PBEsol run on Pd₃S(100) in Cmcm, slab thickness = 7.3 Å finished: density of states within about 0.2 eV of the Fermi energy = 0.497 states/eV per atom
r²SCAN+rVV10 run on Ni₂As(111) in Fm3̄m, slab thickness = 6.2 Å finished: density of states within about 0.2 eV of the Fermi energy = 0.685 states/eV per atom
PBEsol run on Co₂Cu₂Al(101̄1) in R3̄m, slab thickness = 6.6 Å finished: density of states within about 0.2 eV of the Fermi energy = 0.900 states/eV per atom, spin polarization near the Fermi level = -46.16 %, largest on-site spin moment = 1.484 μB
N12 run on PtNi₂(100) in C2/m, slab thickness = 11.6 Å finished: density of states within about 0.2 eV of the Fermi energy = 1.636 states/eV per atom, spin polarization near the Fermi level = -64.89 %, largest on-site spin moment = 0.746 μB
HSE12s run on B19 TiPd(100), slab thickness = 6.8 Å finished: density of states within about 0.2 eV of the Fermi energy = 0.983 states/eV per atom
LDA run on TaSiP in P4/nmm finished: density of states within about 0.2 eV of the Fermi energy = 0.238 states/eV per atom
HISS run on NiSn in P6/mmm finished: density of states within about 0.2 eV of the Fermi energy = 0.449 states/eV per atom
PBEsol run on MgZrPd2 in Fm-3m finished: density of states within about 0.2 eV of the Fermi energy = 0.648 states/eV per atom, average v_F = 5.095 10⁵ m/s
optB88-vdW run on Zr3TiN4 in I4/mmm, (100) surface, 9.0 Å film (remark: doubtful) finished: density of states within about 0.2 eV of the Fermi energy = 0.434 states/eV per atom
PBEsol run on SrAuAs in P-6m2 finished: density of states within about 0.2 eV of the Fermi energy = 0.254 states/eV per atom, average v_F = 3.869 10⁵ m/s
HISS run on Ag₂ZnF₅(001) in Cmcm, slab thickness = 5.3 Å finished: density of states within about 0.2 eV of the Fermi energy = 0.453 states/eV per atom
r2SCAN run on VNi₃(001) in Pmmn, slab thickness = 8.7 Å finished: density of states within about 0.2 eV of the Fermi energy = 0.902 states/eV per atom